DFT results

ordered LaZnSi0.5Ge0.5 (space group C2/m, #12)
functional: rev-vdW-DF2
remark: doubtful: it includes the strain energy of another functional's geometry
energy relative to the composition-weighted average of LaZnSi and LaZnGe in their P63/mmc forms: -0.556 meV atom⁻¹